[GGA-PBEsol] one Na adatom on Cl/Si(100)-(2×1) with Cl–Si–Si–Cl dimers (remark: the same calculation in r2SCAN+rVV10 missed its lab check on barriers): hopping diffusion barrier in the easiest direction = 0.578 eV
[DD-r2SCAN] argutite (GeO2), Rh_Ge, global-minimum configuration found for each charge state (remark: the supercell may bias an open shell's anisotropy; not checked against measurements): slope of the formation energy with tensile biaxial strain in the (001) plane (charge 0) = -24 meV/%, slope of the formation energy with tensile strain under uniaxial stress along [100] (charge 0) = -6 meV/%
[HSE] ferroelectric LiNbO3 (R3c, rhombohedral), Pd_i (remark: a lower state may be missing; a charge may not be stable; the guest may have taken a host atom's site; this method missed its lab check on levels): zero phonon line (electron capture at charge +3) = 2.73 eV, relaxation energy (electron capture at charge +3) = 1.39 eV, mean phonon energy (electron capture at charge +3) = 69 meV, lower bound on the Huang Rhys factor (electron capture at charge +3) = 20.2, classical barrier to nonradiative capture (electron capture at charge +3) = 0.32 eV, emission peak if radiative (electron capture at charge +3) = 1.34 eV
[HISS] β-Si3N4 (P63/m), Al on Si's site next to O on N's site, on the N site with 3 Si neighbours at a mean 1.73 Å, net spin 1 μB at charge -1 and 0 μB at charge -2 (remark: one charge is never the lowest (negative U); the pair isn't bound at some charges; such values missed their lab check): relaxation energy (charge -1, from the geometry of charge -2) = 1.36 eV, Huang Rhys factor (charge -1, from the geometry of charge -2) = 27, effective phonon energy (charge -1, along the -1/-2 configuration coordinate) = 45 meV, relaxation energy (charge -2, from the geometry of charge -1) = 1.41 eV, Huang Rhys factor (charge -2, from the geometry of charge -1) = 27, effective phonon energy (charge -2, along the -1/-2 configuration coordinate) = 48 meV
[rev-vdW-DF2] SiHCl3 adsorbed on Si-terminated Mo3Si(110) precovered with 17.7 Mo per nm², cell cross-section 1.35 nm^2 (remark: this method missed its lab check on clean surfaces; an adsorbed state may be short-lived; it may split as it lands): adsorption energy (negative if bound) = -1.23 eV, change in adsorption energy from the clean surface (positive if weaker) = -0.74 eV
[ωB97X-D3(BJ)] transition state of the gas-phase ligand exchange NiCp(NO) + AlCl3 → NiCl(NO) + AlCpCl2, S = 0 pathway, step 1 of 2 (remark: spin-contaminated): Al-C distance (bond that the reaction forms) = 2.29 Å, Al-C Mayer bond order (bond that the reaction forms) = 0.45
[PW6B95-D3(BJ)//ωB97X-D3(BJ)] ligand exchange Rh(hfac)(CO)2 + AlH(CH3)2 → RhH(CO)2 + Al(hfac)(CH3)2 in the gas phase, hfac: hexafluoroacetylacetonate (remark: not checked against measurements): transition-state enthalpy at 298 K (relative to the separated reactants, singlet path, step 1 of 2) = -30.5 kJ/mol
[PBEsol ΔSCF on r2SCAN geometries] zinc-blende GaP, (N_P–Mg_Ga) defect complex, charge -1, atom: N with 3 Ga at 2.00 Å and 1 Mg at 2.11 Å, part of the defect (remark: such values missed their lab check; one k-point can split like atoms by about 0.3 eV): core-level N 1s binding-energy shift (relative to N on P's site at charge 0) = -0.74 eV
[r²SCAN] Si2N2O (Cmc21, orthorhombic), (P_Si–B_Si) defect complex, global-minimum configuration found for each charge state (remark: the supercell may bias an open shell's anisotropy; not checked against measurements): lowest principal value of the elastic dipole (positive if it expands the crystal) (charge +1, Fermi level at the valence band top) = -18.3 eV, middle principal value of the elastic dipole (positive if it expands the crystal) (charge +1, Fermi level at the valence band top) = -14.4 eV, highest principal value of the elastic dipole (positive if it expands the crystal) (charge +1, Fermi level at the valence band top) = -12.3 eV
[r²SCAN] alpha-quartz SiO2 (P3221), Ga on Si's site next to Sn on Si's site, in its lowest form at each charge (remark: the supercell may bias an open shell's anisotropy; not checked against measurements): lowest principal value of the elastic dipole (positive if it expands the crystal) (charge 0) = -0.1 eV, middle principal value of the elastic dipole (positive if it expands the crystal) (charge 0) = 2.7 eV, highest principal value of the elastic dipole (positive if it expands the crystal) (charge 0) = 9.3 eV
[r2SCAN+rVV10] bare (110) face of InP, surface In atom (bonded to 3 P, and to Ru of the adsorbate; 0.2 Å below the adsorbate-free surface's top heavy atom) beside reacted RuO4 (split into O3Ru (on In and P) and O (on In and P)), adsorbate coverage of 0.68 per nm² (remark: other products may be lower): shortest bond length In-P = 2.57 Å, longest bond length In-P = 2.65 Å, bond length In-Ru (to the adsorbate) = 2.81 Å
[r²SCAN] HfZrO4 (Pc, monoclinic), (Si_Hf–La_Zr) defect complex, polar orthorhombic phase, Hf and Zr in alternate (001) planes, charge -1, C1 symmetry, local vibrational mode: the 2nd highest of 3 (remark: its lab check passed, but had no case like this; may lie within the host's longitudinal optical band): isotope shift of the harmonic wavenumber (³⁰Si in place of ²⁸Si at the defect's Si) = -6.8 cm-1, isotope shift of the harmonic wavenumber (¹⁸O in place of ¹⁶O at an O 1.68 Å from the defect's Si) = -9.3 cm-1
[HSE] hexagonal GaN, (P_N–Fe_Ga) defect complex, charge +1, spin 2, about C3v symmetry, nucleus: N with 1 Fe at 1.91 Å and 3 Ga at 1.96 to 1.98 Å, 1.91 Å from the atom with the most spin, mean of 3 alike (remark: may be spin-contaminated): principal ¹⁴N hyperfine value (smallest in size) = 2.69 MHz, principal ¹⁴N hyperfine value (middle in size) = 3.52 MHz, principal ¹⁴N hyperfine value (largest in size) = 5.63 MHz, core-polarization part of the isotropic ¹⁴N hyperfine coupling = -1.46 MHz
[PBEsol + Boltzmann transport with a constant mean free path] Lu7Pd2Te2 (Imm2, orthorhombic), relaxed using the r2SCAN functional, a the shortest axis and b the longest (remark: the same calculation in r2SCAN missed its lab check; so anisotropic that a polycrystal's value can lie far from the mean): ordinary weak-field Hall coefficient at 295 K (negative if electron-like) (field along a) = 4.26 ×10⁻¹⁰ m³/C, ordinary weak-field Hall coefficient at 295 K (negative if electron-like) (field along b) = -4.73 ×10⁻¹⁰ m³/C, ordinary weak-field Hall coefficient at 295 K (negative if electron-like) (field along c) = -6.97 ×10⁻¹⁰ m³/C, ordinary weak-field Hall coefficient at 295 K (negative if electron-like) (averaged over directions) = -2.48 ×10⁻¹⁰ m³/C
[r2SCAN-D4//ωB97X-D3(BJ)] encounter complex of Ta(CH3)3Cl2 and SiCl2 preceding the gas-phase insertion that yields Ta(SiCl3)(CH3)3Cl, 2S+1 = 1 (remark: not checked against measurements): enthalpy at 298 K relative to the separated reactants = -13.7 kJ/mol
[r2SCAN+rVV10] vitreous ZrO2, reaction Zr-O + H2S → Zr-SH + H-O of one molecule with one Zr-O bond, lowest located in a site search for this bond type (remark: barely checked against measurements; a learned potential made the glass; probably about 0.2 eV too low, to judge by coupled cluster on molecules; the search is unsure in glasses with a metal; the molecule may have easier ways to react; the attacked bond doesn't fully break): transition-state energy (relative to the free gas and the empty glass) = 1.00 eV
[HSE] an N dangling bond (backed by two Si) near the interface of Si3N4 on GaN(1-100), 3.4 Å into the amorphous Si3N4 from interface 2 (remark: one site in one model): net spin moment (charge state -1) = 0.00 μB, length of the N atom's shortest bond, to Si (charge state -1) = 1.671 Å, intrinsic atomic orbital (IAO) charge of the N atom (charge state -1) = -1.19 e
[HISS] Al-site Si near the a-Al2O3/a-SiO2 interface, 4-coordinated site (all O) in amorphous Al2O3, 0.1 Å away from interface 2 (remark: one site in one model; includes a wider rearrangement of the stack; not converged with the cell's size; the same calculation in HSE06 missed its lab check): transition level above valence band of amorphous Al2O3 (+1/-1) = 5.29 eV
[detailed balance with unit sticking on RPBE//rev-vdW-DF2] Al/Ru-terminated RuAl(110) with adsorbed CH3 (remark: the same calculation in rev-vdW-DF2 missed its lab check on binding energies): log10 of the desorption rate constant in s⁻¹ (200 °C) = 0.4, log10 of the desorption rate constant in s⁻¹ (300 °C) = 3.2, log10 of the desorption rate constant in s⁻¹ (400 °C) = 5.2
[r2SCAN+rVV10] InF3(01-12), reaction In(dmae)* + 2 F* → In vacancy + InF2(dmae)(g) (dmae = 2-dimethylaminoethoxide) at a top In atom (originally bonded to 6 F), 1.17 nm² cell (remark: not checked against measurements): desorption energy of the etch product = 4.95 eV
[r2SCAN on r2SCAN+rVV10 geometries] adsorbate-free Cu (111) facet, C atom (bonded to N and 3 C) of intact adsorbed tBuNHNH2, adsorbate coverage of 1.14 per nm² (remark: the hole is probably overscreened in this small cell): Bader charge of C (with the core hole, counting its charge) = -0.73 e, adsorbate's gain of Bader electrons with the core hole (which overstates the charge transfer) = 0.41
[HSE06+rVV10 on r2SCAN+rVV10 geometries] single Zn atom on freestanding 1H-MoTe2 monolayer with an Te divacancy formed by removing the top and bottom Te atoms of one column (remark: the same calculation in r2SCAN+rVV10 missed its lab check; the path didn't fully converge; may not be converged): energy relative to the free atom (at the transition state for passing through) = -0.66 eV, energy relative to an adatom on the pristine sheet (at the transition state for passing through) = -0.40 eV
[r2SCAN ΔSCF] alpha-Ge, (O_i–Ga_Ge) defect complex, at the measured lattice, charge -1, atom: Ge with 1 O at 1.81 Å, 1 Ga at 2.41 Å and 2 Ge at 2.42 Å, 1.8 Å from the defect (remark: such values missed their lab check; one k-point can split like atoms by about 0.3 eV): initial-state part of the Ge 2p shift (relative to the perfect crystal) = -0.57 eV, final-state (screening) part of the Ge 2p shift (relative to the perfect crystal) = 0.23 eV
[r²SCAN] amorphous In-Ga-Zn oxide (In:Ga:Zn = 4:1:1), O atom (bonded to 3 In; 3.61 Å from the defect) at an O vacancy (charge 0; the missing O was bonded to 3 In; nearest metals In at 1.5 Å, In at 2.3 Å, In at 2.8 Å, In at 3.8 Å and In at 3.9 Å) (remark: such values missed their lab check; a learned potential made the glass; includes a lasting rearrangement of the glass): quadrupole coupling C_Q of ¹⁷O = 5.20 MHz, field-gradient asymmetry η = 0.88
[HSE06 on r2SCAN geometries] crystalline GaAs (F-43m) containing 6.25 P_As impurities per hundred As sites (1.4×10²¹ cm⁻³), periodic dopants in charge state q = 0, undoped lattice parameters from r2SCAN, w/o SOC (remark: not checked against measurements): energy of the conduction valley at L relative to the band edge (undoped host) = 0.414 eV, change on doping in the energy of the conduction valley at L relative to the band edge = -0.006 eV
[LDA on r2SCAN+rVV10 geometries] short-circuited Ag/PbZr0.5Ti0.5O3/Ag heterostructure (tetragonal P4mm film, all layers (001)-oriented), 16 cation planes thick, ending in (Zr,Ti)O2 below and PbO above, ordered alloy, fcc Ag strained to fit the film, single domain (remark: not checked against measurements; sensitive to the k-mesh; an interface reacted; a band edge may be pinned at the Fermi level): difference between the polarities in the two interfaces' mean electron barrier (polarized up minus down) = 0.62 eV
[transition-state theory on RPBE with r2SCAN+rVV10's prefactor] single Al adatom on 3% biaxially tensile-strained Au(111) (remark: not checked against measurements; the search for paths was incomplete; the adatom is metastable, as it's lower once it enters or rearranges the surface; a saddle lies slightly off the traced path; only a scale, as the barrier is under 3 kT): rate per path of hopping in the easiest direction (400 °C) = 5e+11 s⁻¹
[r2SCAN on HSE06 geometries] theta-Al2O3, (F_O–F_O) defect complex, S = 1/2 center of charge -1 and roughly C1 symmetry, on one O site coordinated by 3 Al at 1.83 Å on average and another by 3 Al at 1.79 Å on average: net spin on all the Al atoms = 0.69 electrons, net spin on all the F atoms = 0.04 electrons, net spin on all the O atoms = 0.27 electrons
[LC-ωPBE-D3(BJ)/SMD//B3LYP-D4 with no outer waters] aqueous conversion of [RuO(C2O4)(H2O)3] (octahedral, triplet, ligand bound by 2 carboxyl O) to [Ru(C2O4)(OH)2(H2O)2] (octahedral, singlet, ligand bound by 2 carboxyl O), balanced by liquid water; ligand, in any protonation state: oxalate (remark: not checked against measurements): standard Gibbs energy change at 25 °C = 32.9 kJ/mol
[r²SCAN] interstitial H near the interfaces of the Si(001)/SiO2/ZrO2 stack, first SiO2/ZrO2 interface (no. 2), 0.7 Å into the amorphous SiO2, 1 O bonding in the +1 charge state, 1 Si bonding in the -1 charge state (remark: one site in one model; shallow levels aren't counted; includes a wider rearrangement of the stack; its depth differs with its charge): stable charge with the Fermi level at the VBM of Si = 1 e, stable charge with the Fermi level at the CBM of Si = -1 e
[LAK on r2SCAN geometries] amorphous-phase Ga2O3, Ga atom (bonded to 5 O; 3.75 Å from the defect) at interstitial H (charge -1; as a hydroxyl; nearest metals Ga at 2.4 Å, Ga at 2.6 Å, Ga at 2.8 Å, Ga at 2.8 Å and Ga at 2.9 Å) (remark: such values missed their lab check; a learned potential made the glass; metals trap two of the electrons): quadrupole coupling C_Q of ⁷¹Ga = 17.1 MHz
[LAK ΔSCF on r2SCAN geometries] amorphous In-Ga-Zn oxide (In:Ga:Zn = 2:1:2), O atom (neighbours Ga at 1.90 Å (which has 4 O), Zn at 2.02 Å (4 O), In at 2.13 Å (5 O), In at 2.32 Å (5 O); 1.67 Å from the defect) at an O vacancy (charge +2; the missing O was bonded to 2 In, 1 Ga and 1 Zn; nearest metals Ga at 1.6 Å, Zn at 2.1 Å, In at 2.6 Å, In at 2.8 Å and Zn at 3.4 Å) (remark: not checked against measurements; a learned potential made the glass; without the cell's charged background, about 0.2 eV higher per unit of positive charge): core-level O 1s binding-energy shift (relative to its element's mean in the defect-free film) = 0.46 eV